Simulation summary

Crystal, System, Theory, Minimum O-Rh distance [Å], q_Bader(O solute) [e], "Grain boundary expansion relative to the clean boundary, measured along the boundary normal [Å]"
"O in the Σ = 5 (210) symmetric tilt boundary of fcc Rh, tilt axis [001]", "interstitial site, solute coverage 6.19 atoms/nm²", DFT (r2SCAN), 1.98, -0.88, 0.22